Simulation summary

1. RbAgF₃ (No. 221), [111] axis strained uniaxially by +1%: LDA density of states N(E) averaged over approximately E_F ± 0.2 eV 0.257 states/eV per atom, strain energy E_s 0.221 meV per atom, uniaxial stress (tension positive) 0.424 GPa
2. ordered Ge₀.₈₇₅Si₀.₁₂₅ (No. 146), shear strain of +2.25% between the [0001] and [11̄00] directions: LDA density of states N(E) averaged over approximately E_F ± 0.2 eV 0.173 states/eV per atom, strain energy E_s 1.595 meV per atom, τ 1.124 GPa
3. Mg₃RuC₄ (No. 71): vdW-DF density of states N(E) averaged over approximately E_F ± 0.2 eV 0.374 states/eV per atom
4. EuMg₂Sb₂ (No. 164), at 6 GPa: GGA-PBE (remark: doubtful) density of states N(E) averaged over approximately E_F ± 0.2 eV 0.370 states/eV per atom, DOS spin polarization near E_F 89.24 %
5. WSiC₂ (No. 156): GGA-PBE density of states N(E) averaged over approximately E_F ± 0.2 eV 0.268 states/eV per atom, mean Fermi speed 4.617 10⁵ m/s
6. PdO (F-43m): GGA-PBE density of states N(E) averaged over approximately E_F ± 0.2 eV 1.716 states/eV per atom, mean Fermi speed 2.844 10⁵ m/s
7. PbCuHfO4 (I4mm): GGA-PBEsol density of states N(E) averaged over approximately E_F ± 0.2 eV 0.117 states/eV per atom
8. PtNiGeSi (No. 6): GGA-PBE density of states N(E) averaged over approximately E_F ± 0.2 eV 0.362 states/eV per atom
9. AuAlTeSe (P4/nmm): rev-vdW-DF2 density of states N(E) averaged over approximately E_F ± 0.2 eV 0.247 states/eV per atom
10. CsSn₂PCl₆ (No. 123): GGA-PBE density of states N(E) averaged over approximately E_F ± 0.2 eV 1.567 states/eV per atom
11. CuO (No. 131), ε_biax = -1.5% in the (001) plane: LDA density of states N(E) averaged over approximately E_F ± 0.2 eV 0.556 states/eV per atom, mean Fermi speed 3.042 10⁵ m/s, strain energy E_s 3.298 meV per atom, average in-plane stress (tensile positive) -3.128 GPa
12. Hf₂PbC MAX phase, lattice fixed to that of Hf₂InC: GGA-PBE density of states N(E) averaged over approximately E_F ± 0.2 eV 0.421 states/eV per atom
13. B2 ZrRu (No. 221): SCAN density of states N(E) averaged over approximately E_F ± 0.2 eV 0.242 states/eV per atom, mean Fermi speed 7.629 10⁵ m/s
14. A15 Nb3Si (Pm-3n), at 8 GPa: GGA-PBEsol density of states N(E) averaged over approximately E_F ± 0.2 eV 1.214 states/eV per atom
15. W₂Ag (No. 164): PBEsol+SOC density of states N(E) averaged over approximately E_F ± 0.2 eV 0.714 states/eV per atom, mean Fermi speed 4.135 10⁵ m/s
16. Fe3AlH (Pm-3m): LDA density of states N(E) averaged over approximately E_F ± 0.2 eV 0.978 states/eV per atom, DOS spin polarization near E_F -58.69 %, highest spin magnetic moment among all atomic sites 1.985 μ_B